Calculated properties

[NiCl(H2O)5]⁺(aq) (octahedral, triplet) was studied in B3LYP-D4/C-PCM with no outer waters, where its bond length r(O-H) at the H bearing the most positive charge equals 0.971 Å, its E_ZPE equals 326.0 kJ mol⁻¹ and its CN of Ni equals 6.